Computed values

Crystal & Space group & Case & Theory & Calculated maximum gap around the Fermi energy [eV] & Calculated HOMO-LUMO gap [eV] & Total magnetization of the cell [μ_B] & Largest on-site spin moment [μ_B] \\
\hline
CaTiP2O8 & C2/m, monoclinic & Ge_P, 1 in every 6 substituted & HSE & 2.257 & 2.257 & 1 & 0.768 \\